DFT results

amorphous SiO2 with 4.1 OH per nm², N atom (in C12H31MoN4; bonded to 2 C and Mo) of reacted Mo(NtBu)2(NMe2)2 (turned into C12H31MoN4 (with H from the slab, on O)), coverage 0.34 per nm² | r²SCAN ΔSCF on r²SCAN+rVV10 geometries (remark: its lab check passed, but had no case like this; one small patch, and a learned potential made the glass; the surface is metastable, as it has a lower form; other products may be lower) | N 1s BE (vs. E_vac of the adsorbate-free surface, one-point calibration to experiment): 403.02 eV
free-standing (100) film of 6 cation layers cut from body-centred tetragonal (P42/mnm) GaN, 2×1 slab with HF adsorbed on both sides, 2 per 35 Å² on each, indexed to a 5.5 × 5.5 × 3.2 Å cell | r²SCAN+rVV10 (remark: not checked against measurements) | in-plane surface stress τ in the direction of the 6.38 Å cell vector (positive in tension): 0.15 N/m | surface stress component perpendicular to the 6.38 Å axis (positive in tension): 2.29 N/m | abs. shear surface stress (along the 6.38 Å cell axis): 0.00 N/m
Cr substituting for W adjacent to V_Se in free-standing monolayer 2H-WSe₂ | rev-vdW-DF2 (remark: its spin or shape changed in this method; such values missed their lab check) | (+/0) charge transition level above the VBM: -0.57 eV | donor ionization energy (+/0): 2.17 eV | charge-state transition energy E(+1/0) on the absolute vacuum scale: -5.88 eV | acceptor ionization energy (0/−): 0.89 eV | (0/−) charge transition level below the CBM: 0.71 eV | charge-state transition energy E(0/-1) on the absolute vacuum scale: -4.42 eV
calcium-doped tetragonal HfO₂ (space group P42/nmc) with Ca on 3.12% of its cation sites and compensating vacancies on 1.56% of its O sites, εxx = εyy = +2% referred to the polar phase's (111) plane, this phase's own lowest-energy orientation, one SQS realization, Hf₃₁CaO₆₃ | LDA (remark: the same calculation in r2SCAN+rVV10 missed its lab check; the tetragonal cell is distorted, and is tetragonal only on average; linear only in small fields) | εr^S (static, mean): 29.3 | zero-frequency out-of-plane permittivity, strain-clamped, with the fourfold axis roughly 55° from the film normal: 23.1 | lowest principal static κ at fixed strain: 20.6 | intermediate principal value of the clamped static dielectric tensor: 27.0 | largest principal static dielectric constant at fixed strain: 40.2
alpha-Al₂O₃ in R3̄c, tungsten at an interstitial site | r²SCAN with HSE06 band edges (remark: a lower state may be missing) | most positive thermodynamically stable charge state: 6 e | lowest stable charge state: -2 e
an isolated pair of neutral Ni and Te atoms, lowest electronic state found, head-on collision, by centre-of-mass energy | scalar-relativistic r²SCAN (remark: not checked against measurements) | classical turning point at 1000 eV: 0.625 Å | classical turning point at 3000 eV: 0.4514 Å
bare monoclinic-phase HfO₂ (1̄11) substrate, F atom (in C4F5; bonded to C, and to Hf of the surface) of reacted hexafluorobutadiene (split into C4F5 (on Hf and O) and F (on Hf)), adsorbate coverage of 0.76 per nm² | PBEsol ΔSCF on r²SCAN+rVV10 geometries (remark: not checked against measurements; other products may be lower) | ΔEb(F 1s) relative to the C-bound F site in an isolated C₄F₆ molecule (1.35 Å from its non-H neighbor): -0.80 eV
monolayer of NbOCl₂ isostructural with NbOI₂, at +4% strain along the metal-oxygen chain axis with the other axis held, relaxed from a polar start | PBEsol (remark: the same calculation in r2SCAN+rVV10 missed its lab check) | polar displacement of the metals along the metal-oxygen chain axis: 0.234 Å